Relaxed structures from a DFT study of the reaction AlI3* → AlI2* + I* on Al/Co-terminated CoAl(110) precovered with 3.3 PF3 per nm²

They can include metastable forms and reference structures, such as a clean host or a free molecule. Learned potentials proposed many of the starting structures, and made any amorphous part.

A slab (Al32Co32F9P3), relaxed in rev-vdW-DF2 with the first 32 atoms held:
76
Lattice="9.8332 0 0 -3.2777 9.2708 0 0 0 22.5" pbc="T T F"
Al 0 0 6
Co 2.458 0 6
Al 4.917 0 6
Co 7.375 0 6
Co -0.819 2.318 6
Al 1.639 2.318 6
Co 4.097 2.318 6
Al 6.555 2.318 6
Al -1.639 4.635 6
Co 0.819 4.635 6
Al 3.278 4.635 6
Co 5.736 4.635 6
Co -2.458 6.953 6
Al 0 6.953 6
Co 2.458 6.953 6
Al 4.917 6.953 6
Co 0.819 1.159 8.007
Al 3.278 1.159 8.007
Co 5.736 1.159 8.007
Al 8.194 1.159 8.007
Al 0 3.477 8.007
Co 2.458 3.477 8.007
Al 4.917 3.477 8.007
Co 7.375 3.477 8.007
Co -0.819 5.794 8.007
Al 1.639 5.794 8.007
Co 4.097 5.794 8.007
Al 6.555 5.794 8.007
Al -1.639 8.112 8.007
Co 0.819 8.112 8.007
Al 3.278 8.112 8.007
Co 5.736 8.112 8.007
Co 2.423 0.029 10.033
Co -0.794 2.302 10.009
Co 4.073 2.33 10.012
Al 6.561 2.303 9.989
Al -1.626 4.636 9.986
Co 0.852 4.63 10.007
Al 3.281 4.633 10.017
Co 5.735 4.633 9.974
Co 2.463 6.949 9.988
Al 4.918 6.945 10.011
Al -0.004 6.969 10
Co 7.357 6.974 10.004
Co 4.115 9.239 10.006
Al 1.626 9.269 9.999
Al 1.64 2.326 10.077
Al 6.55 9.269 10.071
Co 5.721 1.136 11.9
Co 7.403 3.461 11.888
Co -0.813 5.814 11.9
Co 4.098 5.788 11.918
Co 0.803 8.13 11.929
Al 5.008 3.435 12.041
Al 6.618 5.729 12.025
Al 8.13 1.144 12.062
Al 3.285 1.155 12.139
Al -0.009 3.545 12.069
Al 1.596 5.847 12.085
Co 5.707 8.008 12.13
Al -1.625 8.107 12.13
Al 3.226 8.124 12.098
Co 0.763 1.198 12.167
Co 2.539 3.551 12.16
P 3.096 3.952 14.105
P 5.623 7.502 14.125
P 0.374 1.514 14.172
F 4.633 3.643 14.51
F 5.732 5.97 14.581
F 0.137 3.017 14.691
F 3.015 5.422 14.72
F 8.84 1.014 14.838
F 4.396 7.865 15.055
F 6.778 7.957 15.116
F 1.328 1.034 15.326
F 2.543 3.253 15.408
